Computed values

According to r2SCAN-D4/SMD//B3LYP-D4 with 12 explicit outer waters, [WO$_{2}$(H$_{2}$PO$_{4}$)(OH)(H$_{2}$O)$_{2}$](aq) + H$_{3}$PO$_{4}$(aq) = [WO(H$_{2}$PO$_{4}$)$_{2}$(OH)$_{2}$(H$_{2}$O)](aq) + H$_{2}$O (ligand, in any protonation state: phosphate) (remark: not checked against measurements, and ωB97M-V/SMD's mean absolute error on binding constants is 1.8 log units) has a decimal logarithm of the equilibrium constant K at 25 °C of 0.2.